Simulation summary

tetragonal Sc₄RuAl₃ [P4/mmm]; r2SCAN; plasma energy: 3.05 eV; root-mean-square Fermi velocity: 4.39 ×10⁵ m/s; product of electrical resistivity ρ and carrier mean free path λ: 26.8 ×10⁻¹⁶ Ω m²; min. plasma freq.: 2.90 eV; maximum plasma energy ħω_p: 3.12 eV; product of bulk resistivity and mean free path (ρ_0λ) along the optimal axis: 26.1 ×10⁻¹⁶ Ω m²
monoclinic MnBr₂Cl₂ [C2/c]; r²SCAN+U+rVV10; average electron effective mass: 0.58 m_0
hexagonal Mg₃PdAu₂Ga₃ [P-62m]; r2SCAN; DOS at the Fermi level (SOC included): 0.32 per eV per atom
triclinic AcPd₄H₆ [P1]; r2SCAN; NN Pd–H separation: 1.74 angstrom; NN Ac–H separation: 2.63 angstrom
cubic Li₉NS₃ [Pm-3m]; r2SCAN; nitrogen electric field gradient (V_zz): 0.00 ×10²¹ V/m²; sulfur electric field gradient (V_zz): 1.79 ×10²¹ V/m²; (V_xx − V_yy)/V_zz at the S site: 0.00; size of the S NMR quadrupolar coupling C_Q: 3.01 MHz; highest-frequency S NQR line: 1.51 MHz
orthorhombic Ac₂NpO₆ [Pnnm]; r²SCAN+U; NN Np–O separation: 2.01 angstrom; NN Ac–O separation: 2.45 angstrom
monoclinic PbHS [P2₁/c]; r²SCAN+rVV10; m_e* along c: 0.18 m_0; conduction-band effective mass along b: 0.21 m_0; conduction-band effective mass along the bc-plane normal: 8.3 m_0
Ni3P [Cmcm]; r2SCAN; absorptive part of the interband relative permittivity at 0.5 eV: 41; absorptive part of the interband relative permittivity at 0.75 eV: 45; absorptive part of the interband relative permittivity at 1 eV: 38; absorptive part of the interband relative permittivity at 1.25 eV: 34; absorptive part of the interband relative permittivity at 1.5 eV: 27; absorptive part of the interband relative permittivity at 2 eV: 17